Formula	Case	Functional	Remark	Adsorption energy E_ads (negative = bound) [eV]
CH3CH(CH3)OH adsorbed on Mo(110) precovered with 1.1 PhMe per nm²	1.75 nm² cell	optB88-vdW//rev-vdW-DF2	the same calculation in rev-vdW-DF2 missed its lab check on clean surfaces	-0.99